Simulation summary

Compound, Space group, Functional, Result
rubidium europium fluoride Rb3EuF6, "R-3m, rhombohedral", DFT (r2SCAN), calculated E_gap 0.99 eV
cesium chromium titanium fluoride CsCrTiF6, "C2, monoclinic", r2SCAN+U, saturation magnetization 0.39 T
potassium protactinium neptunium oxide K3PaNp2O9, "C2, monoclinic", r2SCAN+U, modulus of the Np atomic spin moment with SO coupling 1.64 μB
scandium aluminum vanadium oxide Sc2AlVO6, "R3, rhombohedral", r2SCAN+U, volume 10.3 Å³ per atom
calcium bismuth oxide Ca4Bi2O9, "P21/c, monoclinic", DFT (r2SCAN), splitting of the top two valence bands 0.00 eV
zirconium phosphide ZrP2, "I4/mcm, tetragonal", DFT (r2SCAN), plasma energy 3.22 eV; root mean square (RMS) electron velocity on the Fermi surface 6.98 ×10⁵ m/s; product of electrical resistivity ρ and carrier mean free path λ 33.6 ×10⁻¹⁶ Ω m²; minimum plasma energy ħω_p 2.95 eV; maximum plasma frequency 3.69 eV; best-axis ρλ 26.2 ×10⁻¹⁶ Ω m²
barium lead iodide BaPb3I8, "R-3m, rhombohedral", r2SCAN+rVV10, calculated E_gap 2.57 eV
C3H8NO5P, "P21/c, monoclinic", r2SCAN+rVV10, average Bader volume of C 7.6 Å^3; average Bader volume of H 3.8 Å^3; average Bader volume of P 3.4 Å^3; average Bader volume of O 17.2 Å^3; average Bader volume of N 9.9 Å^3
Y2NCl3, Pbcn, DFT (r2SCAN), average partial charge on yttrium by Bader partitioning 2.10 e; average partial charge on nitrogen by Bader partitioning -1.82 e; average partial charge on chlorine by Bader partitioning -0.79 e
PSe, "C2/m, monoclinic", r2SCAN+rVV10, Vzz(P) -9.51 ×10²¹ V/m²; (Vxx − Vyy)/Vzz at the P site 0.38; Vzz(Se) -48.0 ×10²¹ V/m²; (Vxx − Vyy)/Vzz at the Se site 0.33
copper manganese selenide CuMn5Se8, "F-43m, cubic", DFT (r2SCAN), average partial charge on copper by Bader partitioning 0.49 e; average partial charge on manganese by Bader partitioning 1.19 e; average partial charge on selenium by Bader partitioning -0.81 e
Zr2NS, "P63/mmc, hexagonal", DFT (r2SCAN), elastic tensor component C11 286 GPa; elastic tensor component C12 105 GPa; elastic tensor component C13 125 GPa; elastic tensor component C33 318 GPa; elastic tensor component C44 130 GPa
Ca2CoSi2O7, P-421m, hybrid DFT (HSE06), calculated minimum direct energy gap 4.54 eV
Ba2NbO(PO4)2F, P21, DFT (r2SCAN), shear elastic modulus 27.7 GPa; Young modulus 69.5 GPa; Poisson's ratio 0.25; ρ 4.27 g/cc; bulk modulus of elasticity 46.2 GPa; universal elastic anisotropy (AU) 0.91
YRuGa5 intermetallic, "P4/mmm, tetragonal", DFT (r2SCAN), enthalpy of formation -0.52 eV/atom
CaLaMg2Ni, P4/mmm, DFT (r2SCAN), volume 27.4 Å³ per atom